Calculated properties

When F on C's site next to vanadium (V, which isn't a vacancy) on Si's site in 4H-SiC (P63mc) (4H polytype, charge -1, spin 3/2, on the hexagonal site of Si and the quasi-cubic site of C, about Cs symmetry, nucleus: F with 1 Si at 1.62 Å and 1 V at 1.97 Å, part of the defect, 1.97 Å from the atom with the most spin) is calculated with HSE06 (remark: in a test radical the isotropic part was over 25% off the all-electron value), the principal fluorine-19 hyperfine coupling closest to zero is -7.54 MHz, the principal fluorine-19 hyperfine coupling of intermediate magnitude is -14.1 MHz, the largest-magnitude principal value of the ¹⁹F hyperfine tensor is 53.0 MHz and the core contribution to the ¹⁹F Fermi-contact hyperfine coupling is -13.7 MHz.